Calculated properties

| formula | system | method | remark | transition-state level on the energy profile, with the gas-phase reactant as zero [eV] |
|---|---|---|---|---|
| the reaction HCOOH* → HCO* + OH* on Mo(110) precovered with 5.3 Cl per nm² | 1.12 nm² cell | optB88-vdW//rev-vdW-DF2 | the same calculation in rev-vdW-DF2 missed its lab check on clean surfaces' barriers; the layer rearranges into a higher form than its reference, and a lower one may exist; any barrier to entering the layer is left out | -0.79 |